First-principles data

Formula & Space group & Theory & Remark & ε$_{s}$ & experimental value \\
\hline
NaLiB$_{2}$N$_{2}$H$_{10}$ & #2 & r2SCAN meta-GGA & - & 4.6 & - \\
CuInSe$_{2}$ & #121 & r2SCAN and r2SCAN+rVV10 & - & 10.8 & CuInSe2 (I-42d): static permittivity = 13.6 \\
BaSr$_{2}$Y$_{6}$O$_{12}$ & #174 & r2SCAN meta-GGA & - & 22.2 & - \\
Ho$_{2}$CdS$_{4}$ spinel & - & r2SCAN and r2SCAN+rVV10 & - & 13.1 & - \\
CaBiO$_{2}$F & #11 & r2SCAN meta-GGA & - & 11.2 & - \\
Sr$_{2}$CaS$_{3}$ & #164 & r2SCAN and r2SCAN+rVV10 & - & 10.4 & - \\
Rb$_{2}$KNiF$_{6}$ & #139 & r2SCAN+U and HSE06 & has imaginary modes & 7.1 & - \\
Ca$_{5}$ZnO$_{6}$ & #12 & r2SCAN meta-GGA & - & 45.0 & - \\
Rb$_{2}$CuTaS$_{4}$ & #70 & r2SCAN and r2SCAN+rVV10 & - & 6.5 & - \\
P$_{2}$Se$_{2}$O$_{9}$ & #9 & r2SCAN meta-GGA & - & 31.2 & - \\
WSb2O6 & P-1 & r2SCAN meta-GGA & - & 38.5 & - \\
SrW$_{2}$O$_{6}$ & #12 & r2SCAN+U and HSE06 & - & 13.5 & - \\